Calculated properties

When the etch step (*O)SiF3 + CH2F2(g) → *OCH2F + SiF4(g) (CH2F2 breaking the last Si-O back bond; once the site has reacted with 2 HF) on amorphous SiO₂ with a surface OH density of 4.1 nm⁻² (Si center with bond distances of 1.56, 1.57 and 1.57 Å to F and 1.60 Å to O before reaction, 1.60 Å bond cleaved, 1.45 nm² simulation cell) is calculated with HSE06-D3(BJ)//r²SCAN+rVV10 with a ωB97M-V cluster correction (remark: not checked against measurements; a better way to the gas may need less; one patch of a glass that a learned potential made; one site of one small amorphous model; the surface is metastable, as it has a lower form), the desorption energy of the gas-phase product is 0.36 eV.